* Si(111) surface with each topmost Si atom bonded to one Br atom, etch step (*Si)3SiBr + H2O(g) → (*Si)2SiBr(OH) + *SiH (H2O breaking the Si-Si back bond), 1.15 nm² surface cell: rev-vdW-DF2//r2SCAN+rVV10 (remark: not checked against measurements) binding energy of the reactant to the surface (negative if bound) -0.15 eV
* clean (110)-oriented InSb surface, reaction Ga(CH3)3(g) → Ga(CH3)2* + CH3* (dissociative adsorption; Ga(CH3)2 goes to the Sb atom and CH3 to the In atom) at two bonded surface atoms (bare In and bare Sb), 1.80 nm² surface cell: RPBE//r2SCAN+rVV10 (remark: not checked against measurements) binding energy before reaction (negative if bound) 0.33 eV, reaction energy relative to the separated reactants 0.17 eV
* CoCl2 (10-14) with one CoCl2 unit added, ligand transfer Cl* + Al(CH3)3 → CH3* + AlCl(CH3)2, which hands CH3 to the added Co atom (originally bonded to 4 Cl), 1.49 nm² surface cell: HSE06-D3(BJ)//r2SCAN+rVV10 (remark: not checked against measurements) initial-state adsorption energy E_ads (negative values indicate binding) -1.49 eV, overall reaction energy, separated reactants to separated products 0.13 eV
* (0001) face of β-Si3N4 bearing 6.0 NH2 and 6.0 NH per 100 Å², reaction Si-N-H* + Si2Cl6 → Si-N-Si(SiCl3)Cl2* + HCl (next cycle's ligand exchange; following N-H* + SiCl4 → N-SiCl3* + HCl and then N-SiCl3* + NH3 → N-SiCl2(NH2)* + HCl and then N-SiCl2(NH2)* + NH3 → N-SiCl(NH2)2* + HCl and then N-SiCl(NH2)2* + NH3 → N-Si(NH2)3* + HCl; the grafted Si is bonded to one NH of the surface; SiCl3 = trichlorosilyl), 1.50 nm² supercell: HSE06-D3(BJ)//r2SCAN+rVV10 with a CCSD(T) cluster correction (remark: not checked against measurements) initial-state adsorption energy ΔE_ads (negative if energetically favourable) -1.05 eV, overall reaction energy ΔE (isolated reactants → isolated products) -0.52 eV, E(adsorbed products before desorption) − E(separated reactants) -0.84 eV, gaseous product desorption energy 0.32 eV
* hydroxylated alpha-Al2O3 (0001) surface with 15.3 bridging OH groups per square nanometre, reaction O-AlH2(NEtMe2)* + H2O → O-AlH(OH)(NEtMe2)* + H2 (co-reactant's ligand exchange; following O-H* + AlH3(NEtMe2) → O-AlH2(NEtMe2)* + H2; the grafted Al is bonded to one O and one OH of the surface), 1.37 nm² surface cell: r2SCAN+rVV10 (remark: not checked against measurements) binding energy before reaction (negative if bound) -0.70 eV
* α-cristobalite SiO2(101) with a single-silanol surface concentration of 4.9 × 10¹⁴ cm⁻², reaction O-AlMe2* + AcOH → O-AlMe(OAc)* + CH4 (co-reactant's ligand exchange; following O-H* + AlMe3 → O-AlMe2* + CH4; the grafted Al is bonded to one O and one OH of the surface), 1.63 nm² supercell: rev-vdW-DF2//r2SCAN+rVV10 (remark: not checked against measurements; includes a rearrangement of the surface) initial-state adsorption energy ΔE_ads (negative if energetically favourable) -0.92 eV
* hydroxylated wurtzite ZnO(0001) (5.6 bridging OH nm⁻²), reaction OH* + EtOH → OEt* + H2O (surface group's replacement), 1.08 nm² surface cell: rev-vdW-DF2//r2SCAN+rVV10 (remark: not checked against measurements; a more strongly bound state lies off this path; the polar slab has an unscreened field) binding energy before reaction (negative if bound) -0.91 eV
* Ge(100)-(2×1):F with one F per dimer atom, etch step (*Ge)2(*GeF)GeF + H2O(g) → (*Ge)2(*GeF)Ge(OH) + HF(g) (H2O replacing F), 1.28 nm² surface cell: rev-vdW-DF2//r2SCAN+rVV10 (remark: not checked against measurements) binding energy of the reactant to the surface (negative if bound) -0.63 eV, overall reaction energy (isolated reactants to isolated products) 0.13 eV, ΔE_rxn from isolated reactants to adsorbed products (before desorption) -0.44 eV, desorption energy of the gas-phase product 0.57 eV